DFT results

| crystal | space group | method | elastic constant C44 [GPa] | Poisson's ratio (Hill average) | longitudinal speed of sound in a polycrystal [km/s] | transverse speed of sound in a polycrystal [km/s] | elastic Debye temperature [K] |
|---|---|---|---|---|---|---|---|
| TaTiCrRu | P4mm, no. 99 | MACE-MPA-0 (machine-learned potential) | 71.04 | 0.296 | 5.674 | 3.055 | 413.3 |